Compound & Space group & System & Method & Remark & Result \\
\hline
VMo$_2$TaS$_8$ & Pmm2, #25 & niobium replacing molybdenum (Nb$_{Mo}$) (site 2 of 2), 1 in 4 & HSE06 hybrid DFT & doubtful: it includes the strain energy of another functional's geometry & energy of substitution -0.61 eV \\
CaLa$_2$ThN$_4$ & I4/mmm, #139 & (100) slab, 10.2 Å film & HSE06 hybrid DFT & - & calculated lowest direct band-gap energy E$_{dir}$ 1.947 eV \\
Au3Al2 & Pnma & (100) surface, 6.0 Å film & DFT (PBEsol) & - & calculated energy band gap 0.00 eV \\
Mg2Zn5S7 & R3m & neutral Zn vacancy (site 1 of 5), 42-atom cell & M05-2X & doubtful: the moment doesn't fit the electron count, so bands are partly filled on this k-mesh & calculated width of the largest electronic gap close to E$_F$ 3.102 eV; calculated energy gap between occupied and unoccupied states 0.000 eV; total spin magnetic moment of the cell 1 Bohr magnetons; largest atomic spin magnetic moment 0.216 Bohr magnetons \\
Pd$_3$InAs & P1, #1 & silver replacing indium (AgIn) (site 1 of 2), 1 in 6 & HSE06 hybrid DFT & - & DOS near E$_F$ (about ±0.4 eV) 0.311 states/eV per atom \\
CaMoO$_4$ & I4$_1$/amd, #141 & (110) slab, 5.2 Å film & HSE06 hybrid DFT & - & surface energy γ 0.47 J/m2 \\
La2Y2Sc2O9 & Cm & Ti substituting for Y (5-fold site), 1 in 4 & r2SCAN meta-GGA & - & mean dopant-site bond length (CN = 5) 1.919 angstrom; change in cell volume per atom 4.878 % \\
ScAgAl & P-62c & - & DFT (PBEsol) & - & formation enthalpy -0.42 eV/atom \\